Simulation summary

compound	method	Mo-F bond length to the leaving ligand in the reactant [Å]	total bond order to the leaving ligand (Wiberg-Mayer analysis)	relaxed force constant of the breaking bond [N/m]	q_Bader(leaving ligand) in the reactant [e]	ΔE_elec for dissociation into unrelaxed fragments [kJ mol⁻¹]
gas-phase reaction MoF6 → MoF5 + F	PBE0-D3(BJ)	1.817	0.83	484	-0.55	452